Calculated properties

According to r2SCAN+D4, the (0001) surface of Sc2CI2 in P-3m1 has a surface formation energy of 0.12 J/m2.
At the r2SCAN+rVV10 level, Rb2Nb34Sb9Te4I2 in Imm2, No. 44 shows a volumetric mass density of 7.67 g/cm³, an energy above the lowest-energy combination of other phases of 45 meV atom⁻¹, a cohesive energy Ec of 5.74 eV per atom and a DOS at EF of 0.42 per eV per atom.
At the r2SCAN+rVV10 level, ZnGa4As4Te in P-3m1, No. 164 shows a net spin moment of 0.00 μB/atom.
According to r²SCAN, ScZrSi3Cl in Cmcm, No. 63 has an incompressibility of 55 GPa.
At the r²SCAN level, Sc12AlSe16 in I-43m, No. 217 shows a net spin moment of 0.00 μB/atom.
At the a calculation of effective masses (r2SCAN on HSE06's structure, without spin-orbit coupling) level, 6H-SiC in P63mc shows an abs(Ec↑ − Ec↓) of 0.00 eV, an energy of the next band above the CBM at the same k-point, relative to the CBM of 0.22 eV, a closest approach in energy of the top valence band to the next lower band around the VBM of 0.00 eV, an effective hole mass mh* along the direction of smallest mass of 1.19 m0, a largest principal effective mass of holes of 1.21 m0 and a magnitude of the exchange splitting of the valence band edge of 0.00 eV. As measured, it has a hole mass of 1 m_e (6H, single overall value).
At the r2SCAN+rVV10 level, GaAl3Sb3As in Pmn2_1, No. 31 shows a calculated Eg (direct) of 1.27 eV.
At the the study of adsorption in HSE06+D4 (starting from r2SCAN's structures) level, the (100) face of cadmium germanium nitride (CdGeN2) in Pna2_1, No. 33 (slab: large) shows a HSE06-D4 adsorption energy of CO of -1.44 eV.